At the HISS level, (O₂)_i in amorphous In–Ga–Zn–O (In:Ga:Zn = 4:1:1) (at a site beside a void where it rests at charge 0 as a triplet O2 molecule, with O bonded to Zn at 2.33 Å, and O bonded to no metal) (remark: a learned potential made the glass; not checked against measurements, and a related check on crystals missed; one site in one model) shows an effective correlation energy U of -0.05 eV.
At the HSE06 ΔSCF on r2SCAN+rVV10 geometries level, a Ta atom (bonded to 5 N, and to O of the surface) of intact adsorbed Ta(NMe2)5 on OH-terminated amorphous InGaZnO₄ (6.9 OH nm⁻²) (coverage 0.86 per nm²) (remark: not checked against measurements; one small patch, and a learned potential made the glass; the surface is metastable, as it has a lower form; at best metastable, as a reacted form is lower; less sure for a transition metal in a compound) shows a core-level Ta 4f7/2 binding-energy shift (relative to Ta bonded to 5 N in gaseous Ta(NMe2)5) of 0.23 eV.
At the PBEsol on rescaled r2SCAN geometries level, a substrate-free layer, 0.68 nm thick, parallel to the (110) plane of WSi₂ (tungsten disilicide) (I4/mmm) (3 atomic layers) (remark: not checked against measurements) shows an energy per atom relative to the bulk crystal at 0 K of 0.623 eV per atom and an effective surface energy γ_eff at 0 K (excess energy per nominal area) of 2.54 J m⁻².
At the PBE0-D3(BJ)//ωB97X-D3(BJ) level, the gas-phase oxidative addition RhCl(PF3) + CH4 → RhH(CH3)Cl(PF3) (remark: the same calculation in ωB97M-V missed its lab check on activation energies) shows a H(TS) − H(separated reactants) at 298 K on the triplet (S = 1) surface of 90.8 kJ mol⁻¹.
At the r2SCAN-D4//ωB97X-D3(BJ) level, the gas-phase dissociative ionization e⁻ + AlMe(NMe2) → AlMe⁺ + NMe2 + 2 e⁻ (remark: not checked against measurements) shows a thermochemical reaction threshold ΔE(0 K) of 10.05 eV.
According to r2SCAN, an O atom (bonded to 1 Ga and 2 Zn; 2.95 Å from the defect) at an O vacancy holding one H (charge -1; as H on metal; the missing O was bonded to 2 In, 1 Ga and 1 Zn; nearest metals In at 2.1 Å, Zn at 2.1 Å, Ga at 2.1 Å, In at 2.2 Å and Zn at 3.3 Å) in amorphous InGaZnO_x (In/Ga/Zn molar ratio 2/1/3) (remark: such values missed their lab check; a learned potential made the glass; metals trap two of the electrons, and in HSE06 such forms are almost never as stable as charge +1; includes a lasting rearrangement of the glass) has a C_Q(¹⁷O) of 2.34 MHz and an EFG asymmetry parameter η of 0.45.
At the ωB97M-V//ωB97X-D3(BJ) level, the gas-phase dissociation InMe3(C2H4)⁺ → InMe2(C2H4) + CH3⁺ (remark: not checked against measurements) shows a 0 K dissociation energy of 4.73 eV.
According to r2SCAN, Sb on N's site in β-Si3N4 (P63/m) (charge -2, on the N site with 3 Si at 1.73 to 1.74 Å) (remark: such values missed their lab check) has a N 1s E_B(defective) − E_B(pristine) in the initial-state picture for an atom 2.8 Å from the defect centre of -1.17 eV, a N 1s E_B(defective) − E_B(pristine), initial state only, single atom, 3rd highest value of 3 kinds of site at 2.9 Å from the defect centre of -2.79 eV, a nitrogen 1s initial-state chemical shift in binding energy, referenced to the perfect lattice, for the atom with the 2nd highest value among 3 distinct kinds lying 2.9 Å from the centre of the defect of -1.40 eV, a nitrogen 1s initial-state core-level shift (CLS) in binding energy with respect to the pristine crystal, for the one atom with the highest value among 3 inequivalent types 2.9 Å from the center of the defect of -1.08 eV, a N 1s E_B(defective) − E_B(pristine) in the initial-state picture for an atom 3.3 Å from the defect centre of -0.95 eV and a N 1s E_B(defective) − E_B(pristine), initial state only, single atom, 3rd highest value of 3 kinds of site at 3.4 Å from the defect centre of -1.42 eV.